Calculated properties

| Crystal | Symmetry | Method | Result |
|---|---|---|---|
| Ba2HOBr | Cmme | r2SCAN+rVV10 | mean Bader charge (Ba) 1.47 e; mean Bader charge (O) -1.40 e; mean Bader charge (H) -0.70 e; mean Bader charge (Br) -0.83 e |
| AgPdTi₂F₁₁ | C2/m | r²SCAN | mean Bader charge (Ag) 0.89 e; mean Bader charge (Pd) 1.43 e; mean Bader charge (Ti) 2.54 e; mean Bader charge (F) -0.67 e |
| NiP₂O₆ | C2/c | r2SCAN+U | mean Bader charge (Ni) 1.46 e; mean Bader charge (P) 3.89 e; mean Bader charge (O) -1.54 e |
| SrLaTcN₄ | P2₁/m | r²SCAN | mean Bader charge (Sr) 1.59 e; mean Bader charge (La) 1.94 e; mean Bader charge (Tc) 1.88 e; mean Bader charge (N) -1.35 e |
| Li₇W₅O₁₆ | P1 | r2SCAN+U | mean Bader charge (Li) 0.90 e; mean Bader charge (W) 2.80 e; mean Bader charge (O) -1.27 e |
| Zr₆RuAs₂ | P6̄2m | r²SCAN | mean Bader charge (Zr) 1.02 e; mean Bader charge (Ru) -2.39 e; mean Bader charge (As) -1.87 e |
| Ba₂InGe | Amm2 | r²SCAN | mean Bader charge (Ba) 1.16 e; mean Bader charge (In) -0.87 e; mean Bader charge (Ge) -1.46 e |
| AgAlF5 | Immm | r²SCAN | mean Bader charge (Ag) 1.38 e; mean Bader charge (Al) 2.65 e; mean Bader charge (F) -0.81 e |
| Sr₃Rh₂O₆ | R3̄c | r²SCAN | mean Bader charge (Sr) 1.59 e; mean Bader charge (Rh) 1.18 e; mean Bader charge (O) -1.19 e |
| CrV3Se6 | R3 | r²SCAN | mean Bader charge (Cr) 1.23 e; mean Bader charge (V) 1.37 e; mean Bader charge (Se) -0.89 e |
| Pb₅GeCl₁₂ | C2/m | r2SCAN+rVV10 | mean Bader charge (Pb) 1.33 e; mean Bader charge (Ge) 1.19 e; mean Bader charge (Cl) -0.66 e |
| Ca3Ni7Sn2 | R-3m | r²SCAN | mean Bader charge (Ca) 1.31 e; mean Bader charge (Ni) -0.56 e; mean Bader charge (Sn) 0.00 e |
| Hf₂NiIr₃Si₄ | P4̄m2 | r²SCAN | mean Bader charge (Hf) 1.82 e; mean Bader charge (Ni) -0.30 e; mean Bader charge (Ir) -2.47 e; mean Bader charge (Si) 1.02 e |
| C13H17NO4 | P-1 | r2SCAN+rVV10 | mean Bader charge (C) 0.37 e; mean Bader charge (H) 0.08 e; mean Bader charge (O) -1.21 e; mean Bader charge (N) -1.29 e |
| Y₃ScPt₁₂ | P4/mmm | r²SCAN | mean Bader charge (Y) 1.80 e; mean Bader charge (Sc) 1.73 e; mean Bader charge (Pt) -0.59 e |
| La2PdIn3 | Pmm2 | r²SCAN | mean Bader charge (La) 1.44 e; mean Bader charge (Pd) -1.10 e; mean Bader charge (In) -0.59 e |